Computed values

compound, space group, functional, remark, energy of mixing from CoSi2 and RhSi2 in the Fm-3m structure [meV/atom]
CoRhSi4, P4/mmm, DFT-PBEsol, doubtful: the cell and its end members may not have kept one structure, -2.425